{"formula": "bixbyite In2O3", "sg": "Ia-3", "case": "Ca on In's site, charge 0, spin 1/2, on the In site with 6 O at a mean 2.18 Å, about C1 symmetry, nucleus: In with 6 O at 2.13 to 2.29 Å, 4.83 Å from the atom with the most spin", "xc": "PBEsol on HSE06 geometries", "remark": "a lower, rearranged state exists", "indium-115 quadrupole coupling constant eQV_zz/h [MHz]": -95.2, "net spin within the atom's Voronoi cell [electrons]": 0.002}